clean 2×1-reconstructed Si0.5Ge0.5(001) surface, band of the symmetric B-H stretch of BH2 bonded to Si (one mode per cell) at the reacting site after the step BH3(g) → BH2* + H* (at the two atoms of one dimer (bare Si and bare Si)), in-plane cell area of 2.5 nm² by rev-vdW-DF2 (remark: the product may have lower forms) -> ω_harm 2493 cm⁻¹
hydroxylated (101) face of α-cristobalite SiO2 with 4.9 OH nm⁻² present as single silanols, band of the O-H stretch of OH bonded to Si (2 modes per cell) at the reacting site before the step O-SiMe3* + AlCl3 → O-AlCl2* + SiMe3Cl (earlier: SiMe3(NMe2) binds at O-H and loses NMe2 as HNMe2), in-plane cell area of 1.6 nm² by GGA-PBEsol (remark: such values missed their lab check in r2SCAN+rVV10) -> intensity-weighted average harmonic wavenumber 3620 cm⁻¹
wurtzite GaN [#186], (Si_Ga–Mn_Ga) defect complex, charge +1, Cs symmetry, local vibrational mode: the 4th highest of 8, mainly a stretch of N-Si by r²SCAN (remark: may lie within the host's longitudinal optical band) -> harmonic vibrational wavenumber 766 cm⁻¹, ω_harm (defect ²⁸Si → ³⁰Si) 762 cm⁻¹, ν̃_harm (¹⁴N → ¹⁵N at an N 1.79 Å from the defect Si) 751 cm⁻¹
h-BN, (C_B–Be_B) defect complex, at the measured lattice, charge 0, Cs symmetry, local vibrational mode: the only one by HSE06 (remark: may lie within the host's longitudinal optical band) -> harmonic vibrational wavenumber 1584 cm⁻¹
bixbyite In2O3 [Ia-3], interstitial O, charge -2, C3 symmetry, local vibrational mode: the highest of 3, 2-fold degenerate by RPBE at r2SCAN's lattice (remark: its lab check passed, but had no case like this) -> harmonic frequency calculated in the 80-atom host supercell with one k-point 697 cm⁻¹
bixbyite Y2O3, (O_i–Si_Y) defect complex, charge +1, C1 symmetry, local vibrational mode: the highest of 5, mainly a stretch of O-O by HSE06 at r2SCAN's lattice (remark: its lab check passed, but had no case like this) -> harmonic vibrational wavenumber 1041 cm⁻¹
hydroxylated wurtzite ZnO(0001) surface at a bridging OH coverage of 5.6 nm⁻², band of the Zn-O stretch of OH bonded to Zn (one mode per cell) at the reacting site after the step O-H* + HfCl4 → O-HfCl3* + HCl, in-plane cell area of 1.1 nm² by r2SCAN+rVV10 (remark: such values missed their lab check in r2SCAN+rVV10; the slab has an unscreened polarization field; the product may have lower forms) -> ω_harm 482 cm⁻¹, harmonic vibrational frequency upon H-to-D isotopic substitution 463 cm⁻¹
4H-SiC, (S_C–Mg_Si) defect complex, 4H polytype, charge 0, C3v symmetry, local vibrational mode: the 2nd highest of 3, mostly of atoms other than the defect's Mg, 2-fold degenerate, in a phonon gap by RPBE at r2SCAN's lattice (remark: its lab check passed, but had no case like this) -> harmonic vibrational wavenumber 710 cm⁻¹
CaF2 [Fm-3m], O on F's site next to a vacancy of F, charge -1, C2v symmetry, local vibrational mode: the highest of 3 by PBEsol at r2SCAN's lattice -> harmonic vibrational wavenumber 466 cm⁻¹
hydroxyl-terminated α-Al2O3(0001) (15.3 μ-OH/nm²), band of the Al-O stretch of OH bonded to two Al (mixed with the antisymmetric Si-C stretch of CH3 bonded to Si; 2 modes per cell) at the reacting site before the step O-H* + O-SiMe2(NMe2)* → (O)2SiMe2* + HNMe2 (earlier: SiMe2(NMe2)2 binds at O-H and loses NMe2 as HNMe2), in-plane cell area of 1.4 nm² by GGA-PBEsol (remark: such values missed their lab check in r2SCAN+rVV10) -> intensity-weighted average harmonic wavenumber 642 cm⁻¹
dimerized Ge(100)-(2×1) slab with one Ge–SH and one Ge–H bond per dimer (all Ge–SH on the same side of the row), band of the Ge-S stretch of SH bonded to Ge (2 modes per cell) at the reacting site before the step S-H* + HfCl4 → S-HfCl3* + HCl, in-plane cell area of 1.3 nm² by rev-vdW-DF2 -> intensity-weighted average harmonic wavenumber 358 cm⁻¹
fully CH3-passivated Si(111) (one group on each first-layer atom), band of the Si-C stretch of CH3 bonded to Si (9 modes per cell), in-plane cell area of 1.2 nm² by GGA-PBEsol -> intensity-weighted average harmonic wavenumber 671 cm⁻¹